DFT results

Within r2SCAN+rVV10, Al<sub>4</sub>MnHgSe<sub>8</sub> [P-4, No. 81] is found to have an ab-plane hole mass of 3.1 m_e and an effective hole mass along the crystallographic c axis of 2.0 m_e. Within r2SCAN+rVV10, C<sub>26</sub>H<sub>36</sub>N<sub>4</sub>O<sub>8</sub>Zn [P-1, No. 2] is found to have a m<sub>h</sub> at 5° to [001] of 1.7 m_e and a m<sub>h</sub>* (6° from b) of 3.2 m_e. Within r2SCAN+rVV10, Ho<sub>2</sub>BaS<sub>4</sub> [Pnma, No. 62] is found to have an effective hole mass parallel to a of 0.49 m_e, an effective hole mass along the crystallographic c axis of 1.7 m_e and a m*<sub>h</sub>,b of 2.4 m_e. V<sub>3</sub>WP<sub>6</sub>O<sub>24</sub> [P1, No. 1] was studied in r2SCAN+U, where its effective hole mass 2° away from the [110] direction equals 18 m_e and its hole effective mass at 8 degrees from the direction perpendicular to the ab plane equals 36 m_e. C<sub>8</sub>H<sub>3</sub>F<sub>2</sub>NO [P2<sub>1</sub>2<sub>1</sub>2<sub>1</sub>, No. 19] was studied in r2SCAN+rVV10, where its effective hole mass parallel to a equals 4.2 m_e and its m*<sub>h</sub>,b equals 17 m_e. C<sub>8</sub>H<sub>12</sub>CuN<sub>2</sub>O<sub>8</sub>S<sub>2</sub> [P2<sub>1</sub>/c, No. 14] was studied in r2SCAN+rVV10, where its m*<sub>h</sub>,b equals 6.2 m_e, its m<sub>h</sub> at 5° to [001] equals 6.4 m_e and its hole effective mass at 5° from the normal to the bc plane equals 13 m_e. Within r2SCAN+rVV10, Cu<sub>2</sub>TlKBr<sub>4</sub> [I222, No. 23] is found to have a m*<sub>h</sub>,b of 1.7 m_e, an effective hole mass parallel to a of 1.7 m_e and an effective hole mass along the crystallographic c axis of 3.4 m_e. ordered Ge<sub>0.5</sub>Si<sub>0.5</sub>As<sub>0.5</sub>P<sub>0.5</sub> [P3m1, No. 156] was studied in r2SCAN+rVV10, where its ab-plane hole mass equals 1.1 m_e and its effective hole mass along the crystallographic c axis equals 0.14 m_e. HfTl<sub>2</sub>I<sub>2</sub>Cl<sub>4</sub> [C2/m, No. 12] was studied in r2SCAN+rVV10, where its effective hole mass along the crystallographic c axis equals 0.41 m_e, its m*<sub>h</sub>,b equals 4.5 m_e and its effective hole mass m<sub>h</sub> along the reciprocal axis a* equals 6.3 m_e. Within r²SCAN, SnMgCaF<sub>6</sub> [P312, No. 149] is found to have an ab-plane hole mass of 2.1 m_e and an effective hole mass along the crystallographic c axis of 1.7 m_e. C<sub>27</sub>H<sub>28</sub>AsI<sub>2</sub>PPd [P1, No. 1] was studied in r2SCAN+rVV10, where its m<sub>h</sub> at 3° to [001] equals 2.3 m_e and its effective hole mass 22° away from the [110] direction equals 17 m_e. Al<sub>2</sub>Nd<sub>4</sub>O<sub>9</sub> [P2<sub>1</sub>/c, No. 14] was studied in r²SCAN, where its m*<sub>h</sub>,b equals 4.1 m_e, its effective hole mass 21° away from the [101] direction equals 8.0 m_e and its [10−1] hole mass equals 11 m_e.